When MnNi7 in Fm-3m (under an applied pressure of 16 GPa) is calculated with PBEsol, the density of states within about 0.2 eV of the Fermi level is 1.277 states/eV per atom, the spin polarisation near the Fermi level is -44.32 % and the largest spin moment on one atom is 2.971 μB.

We ran r2SCAN on Co3Si in Cmcm and found that its density is 8.114 g/cm³, its mean distance to the nearest neighbour is 2.321 Å, its lattice constant a is 6.197 Å, its lattice constant b is 7.348 Å, its lattice constant c is 3.683 Å and its shortest distance from Co to another atom is 2.306 Å.